DFT results

MgIrNiGa [F-43m, No. 216] by OFR2 -> D(E) averaged from about 0.4 eV below to about 0.4 eV above EF 0.404 states/eV per atom
Au4In4Sn3Sb [P1, No. 1] by WC -> D(E) averaged from about 0.4 eV below to about 0.4 eV above EF 0.394 states/eV per atom
Co2Al3 [I4/mmm], neutral Co vacancy, 25-atom cell by DFT-r2SCAN -> D(E) averaged from about 0.4 eV below to about 0.4 eV above EF 0.283 states/eV per atom, spin polarization near the Fermi level 21.18 %, net spin magnetization integrated over the cell 2.8 μ_B, maximum local spin moment 0.898 μ_B
hexagonal WN [P-6m2, No. 187] by WC -> D(E) averaged from about 0.4 eV below to about 0.4 eV above EF 0.505 states/eV per atom